Simulation summary

r2SCAN+rVV10 predicts that Y6PtTe5 in C2/m has a N(EF) of 0.23 per eV per atom.

r2SCAN meta-GGA predicts that Ca2Ni2Ag in Immm has a compression modulus of 68 GPa.

r2SCAN meta-GGA gives As2AuSb in C2/m, #12 a mean Bader basin volume V_Bader of Au of 23.1 Å^3, a mean Bader basin volume V_Bader of Sb of 23.6 Å^3 and a mean Bader basin volume V_Bader of As of 21.7 Å^3.

r2SCAN+rVV10 gives AlSb3Sr3 in Cmce, #64 a c-axis hole mass mh,c of 0.43 m0, a hole mass along the b-axis of 0.95 m0 and a mh* (∥ a) of 1.1 m0.

r2SCAN meta-GGA predicts that LaNi2PSn in P4/nmm, #129 has a compression modulus of 110 GPa.

r2SCAN+rVV10 predicts that KLuTe2 in P63/mmc has a ΔE(VB1–VB2) of 0.00 eV.

r2SCAN meta-GGA predicts that Mg2Pt4B in Cmmm has an enthalpy of formation of -0.6 eV/atom.

r2SCAN meta-GGA gives Au4MnPd4 in I4/mmm, #139 a density of states at the Fermi level with spin-orbit coupling of 0.33 per eV per atom.

r2SCAN meta-GGA predicts that Ag3Sn in Fm-3m has an imaginary part of the interband dielectric function at 3 eV of 12 and an imaginary part of the interband dielectric function at 5 eV of 3.3.

r2SCAN+U+rVV10 gives K3Cu2PdBr9 in P-3m1 a mean Bader basin volume V_Bader of K of 22.3 Å^3, a mean Bader basin volume V_Bader of Cu of 11.8 Å^3, a mean Bader basin volume V_Bader of Pd of 15.2 Å^3 and a mean Bader basin volume V_Bader of Br of 32.8 Å^3.

r2SCAN+rVV10 predicts that the 121Sb Mössbauer spectrum of Br6SbY in C2, #5 has a Sb Mössbauer shift δ (w.r.t. InSb) of -9.75 mm/s, a signed quadrupole coupling constant (QCC) of Sb of 0.17 mm/s, an EFG Vzz (Sb) of -0.38 ×10²¹ V/m² and a quadrupole asymmetry parameter for antimony of 0.35.

r2SCAN+rVV10 gives TlPbSnBr6 in P-31c a volume of 37 Å³ per atom.